Calculated properties

TiN (Pm-3m) / r2SCAN meta-GGA / electronic density of states near the Fermi level (within about 0.4 eV): 0.805 states/eV per atom / E − E(WC-type): 774.9 meV atom⁻¹
Co2RuNiCu3 (Fmm2), I4mm order with 40% unlike pairs / GGA-PBEsol / electronic density of states near the Fermi level (within about 0.4 eV): 0.962 states/eV per atom / spin polarization near E$_F$: -28.23 % / maximum spin magnetic moment on a single atom: 1.624 μB / energy relative to the Amm2 ordering: -26.57 meV atom⁻¹
Ta-Mn-Ir compound TaMnIr$_2$ (Pmmm), P = 2 GPa / MGGAC (remark: not the ground state; doubtful: the run may have ended in a false, metastable or unconverged electronic or spin state) / electronic density of states near the Fermi level (within about 0.4 eV): 0.637 states/eV per atom / spin polarization near E$_F$: 2.14 % / maximum spin magnetic moment on a single atom: 3.304 μB
Lu6Zn4CdSi (Cmmm) / r2SCAN meta-GGA / electronic density of states near the Fermi level (within about 0.4 eV): 0.545 states/eV per atom / Voigt–Reuss–Hill shear modulus: 43.58 GPa / Young's modulus (Voigt–Reuss–Hill average): 109.6 GPa / ν$_{VRH}$: 0.257 / polycrystalline P-wave velocity: 3.738 km/s / polycrystalline shear wave velocity: 2.137 km/s
Ga$_6$N$_3$As$_2$Sb (Cm) / GGA-PBEsol / electronic density of states near the Fermi level (within about 0.4 eV): 0.090 states/eV per atom
ZrTaMo2S8 (Pmm2), +1% biaxial strain in the (010) plane / vdW-DF-C09 / electronic density of states near the Fermi level (within about 0.4 eV): 0.536 states/eV per atom
V-Nb compound V$_9$Nb$_2$ (C2/m) / vdW-DF3-opt2 / electronic density of states near the Fermi level (within about 0.4 eV): 1.606 states/eV per atom
V$_4$GaS$_8$ (vanadium gallium sulfide) (F$\bar{4}$3m), -0.75% (001) biaxial strain / GGA-PBEsol / electronic density of states near the Fermi level (within about 0.4 eV): 0.635 states/eV per atom / total energy per atom referenced to zero strain: 1.014 meV atom⁻¹ / half-trace of the in-plane stress tensor (compression negative): -1.235 GPa
Y-Ir-Ag-Al compound YIrAgAl$_5$ (C2/m), [010] axis strained uniaxially by +1% / r2SCAN+D3(BJ) / electronic density of states near the Fermi level (within about 0.4 eV): 0.308 states/eV per atom / total energy per atom referenced to zero strain: 0.741 meV atom⁻¹ / uniaxial tensile stress (negative in compression): 1.228 GPa
TiTa2SnSe8 (P2/m) / BEEF-vdW / electronic density of states near the Fermi level (within about 0.4 eV): 0.407 states/eV per atom
CeAsSb (P4/nmm), using the UAsSb cell parameters / GGA-PBEsol (remark: doubtful: the average over energy may be far from the value at the Fermi level itself, and can even change the other way) / electronic density of states near the Fermi level (within about 0.4 eV): 1.167 states/eV per atom
HfVSn$_2$S$_8$ (hafnium vanadium tin sulfide) (P3m1), FM state / OFR2 / electronic density of states near the Fermi level (within about 0.4 eV): 0.268 states/eV per atom / spin polarization near E$_F$: 81.41 % / maximum spin magnetic moment on a single atom: 1.349 μB
HfSnTe4 (#164) / r2SCAN meta-GGA / electronic density of states near the Fermi level (within about 0.4 eV): 0.272 states/eV per atom
Mg-In-Hf-Co compound Mg$_3$InHf$_4$Co$_6$ (Pm) / GGA-PBEsol (remark: doubtful: the average over energy may be far from the value at the Fermi level itself, and can even change the other way) / electronic density of states near the Fermi level (within about 0.4 eV): 0.825 states/eV per atom
La2Co2PbGe3Si2 (Cm) / DFT-LDA / electronic density of states near the Fermi level (within about 0.4 eV): 0.385 states/eV per atom
Pd-Ru-Sn compound PdRu$_6$Sn$_4$ (P3m1) / GAM / electronic density of states near the Fermi level (within about 0.4 eV): 0.881 states/eV per atom / spin polarization near E$_F$: -11.66 % / maximum spin magnetic moment on a single atom: 1.298 μB
Sc$_2$In$_3$YP$_6$ (scandium indium yttrium phosphide) (P3m1) / MGGAC / electronic density of states near the Fermi level (within about 0.4 eV): 0.111 states/eV per atom
Zr$_2$Pt$_2$Se$_5$Te$_3$ (P3m1), +2.4% (0001) biaxial strain / DFT-LDA / electronic density of states near the Fermi level (within about 0.4 eV): 0.374 states/eV per atom
Zr-Ta-Fe compound ZrTa$_2$Fe$_3$ (P4/mmm), ISPIN = 1 / LDA (VWN) / electronic density of states near the Fermi level (within about 0.4 eV): 1.093 states/eV per atom
KBaMo$_6$Te$_6$ (potassium barium molybdenum telluride) (P$\bar{6}$) / DFT-LDA / electronic density of states near the Fermi level (within about 0.4 eV): 0.385 states/eV per atom
C$_{10}$H$_4$Bi$_2$S$_2$ (P2$_1$/c), -1% (001) biaxial strain / rVV10 / electronic density of states near the Fermi level (within about 0.4 eV): 0.105 states/eV per atom / total energy per atom referenced to zero strain: 0.660 meV atom⁻¹ / half-trace of the in-plane stress tensor (compression negative): -0.684 GPa
Mo$_3$VS$_8$ (molybdenum vanadium sulfide) (P$\bar{6}$m2), -1.5% (0001) biaxial strain / rev-vdW-DF2 / electronic density of states near the Fermi level (within about 0.4 eV): 0.200 states/eV per atom / spin polarization near E$_F$: -7.24 % / maximum spin magnetic moment on a single atom: 0.527 μB / total energy per atom referenced to zero strain: 6.902 meV atom⁻¹ / half-trace of the in-plane stress tensor (compression negative): -4.089 GPa
InSb (indium antimonide) (Pmna), ε = +3% along [001], all other strain components zero / r2SCAN meta-GGA / electronic density of states near the Fermi level (within about 0.4 eV): 0.529 states/eV per atom / uniaxial tensile stress (negative in compression): 2.610 GPa
Mo2WPt6Cu3 (Cmmm) / MS0 / electronic density of states near the Fermi level (within about 0.4 eV): 0.514 states/eV per atom